Calculated properties

## Ruddlesden-Popper SnBa2O4 [#139], (100) slab, d_slab = 6.2 Å
MS1 results
E_vac − E_CBM: 1.77 eV

## Mg2ZnS2Se [Cmc21], (110) surface, 6.0 Å film
HSE06 results
E_vac − E_CBM: 2.93 eV

## PtRb2As2 [#63], (100) slab, d_slab = 13.2 Å
HISS results
E_vac − E_CBM: 1.82 eV

## Ba2Sn3O8 [C2/m], (110) surface, 5.7 Å film
HSE06 results
E_vac − E_CBM: 2.24 eV

## InCsBr2 [#15], (001) slab, d_slab = 13.3 Å
sX-LDA results
E_vac − E_CBM: 2.06 eV

## H3OBr, 2D slab
LDA results
remark: doubtful
E_vac − E_CBM: 2.72 eV

## In2Ga3As4Sb [I-4m2], (100) surface, 4.2 Å film
r2SCAN results
E_vac − E_CBM: 3.86 eV

## HfZrSn2S8 [I-4m2], (100) surface, 12.5 Å film
PBEsol results
E_vac − E_CBM: 5.59 eV

## Cd2SeTe [Pmn21], (010) surface, 8.9 Å film
PBEsol results
E_vac − E_CBM: 4.14 eV

## Cd2STe [#31], (100) slab, d_slab = 6.5 Å
r2SCAN results
E_vac − E_CBM: 3.77 eV

## Bi2Sr3 [#167], (10-11) slab, d_slab = 10.4 Å
HSE06 results
E_vac − E_CBM: 2.70 eV

## ZrO2 [C2/m], (010) surface, 16.3 Å film
LDA results
E_vac − E_CBM: 3.15 eV
lab value: ZrO2 (phase not stated): electron affinity = 2.4 eV

## Pb5SSe4 [#87], (100) slab, d_slab = 9.6 Å
N12 results
E_vac − E_CBM: 3.28 eV

## Sn4CdTe5 [#79], (100) slab, d_slab = 9.8 Å
HSE06 results
E_vac − E_CBM: 3.86 eV

## NiPt2Ti3Si3 [#44], (010) slab, d_slab = 12.2 Å
HISS results
E_vac − E_CBM: 3.98 eV

## VPtSe4, P substituting for Se (site 3 of 4) in a sheet, 6.25% P
LDA results
remark: doubtful
E_vac − E_CBM: 4.97 eV